Compound & Symmetry & Case & Theory & Remark & Result \\
\hline
intermetallic Ag$_2$Cu$_7$ & C2/m, #12 & - & MACE-MPA-0 (machine-learned potential) & - & bulk modulus 114 GPa \\
pyrite platinum pernitride & - & $\mathrm{Ta_{Pt}}$ defect, 1 in 8 & PBE0 & doubtful: the run may have ended in a false, metastable or unconverged electronic or spin state & calculated widest band gap in the vicinity of the Fermi level 0.704 eV; calculated energy gap between occupied and unoccupied states 0.000 eV; total spin moment per cell 0.500 μ_B; maximum spin magnetic moment on a single atom 0.189 μ_B \\
silver lead manganese chloride Ag$_2$PbMnCl$_6$ & R-3, #148 & - & PBEsol+U & - & net magnetic moment μ 0.50 μB per atom \\
Co3ZnC & R-3m & - & PBEsol+DMFT & - & largest long-lived d-shell local moment in the paramagnetic state 0.442 μ_B; max. instantaneous d moment 1.471 μ_B \\
scandium gallium oxide ScGaO$_3$ & C2/c, #15 & (001) facet, 5.3 Å film & TM & doubtful: it includes the strain energy of another functional's geometry & specific surface energy 1.46 J m-2 \\
hafnium niobium carbide HfNb$_5$C$_4$ & P-1, #2 & $\mathrm{V_{C}}$ (q = 0) defect (next to 2 Hf and 4 Nb), 30-atom cell & r²SCAN-L & - & near-Fermi-level density of states (DOS, window half-width ≈ 0.4 eV) 0.513 states/eV per atom \\
intermetallic CoAl$_2$ & P4/mmm, #123 & $\mathrm{Si_{Al}}$ defect, 1 in 16 & r2SCAN & - & unit-cell edge length a 4.067 angstrom; c-axis lattice parameter 2.626 angstrom; average bond length at the dopant site (10 nearest neighbors) 2.606 angstrom; volume change per atom -1.004 % \\
CaRuC & P4/nmm & - & HSE06 & - & cell volume per atom 19.1 Å³ per atom \\